Computed values

ScGeSbTe4 in P1, neutral vacancy on the Te sublattice (next to 1 Ge, 1 Sb and 2 Sc), 28-atom supercell, elemental reference states
functional: GGA-PBEsol
formation energy: 1.5 eV

Zn3Ca2Ge(110) slab in Pmc21, 7.6 Å thick film
functional: LDA
work function: 3.7 eV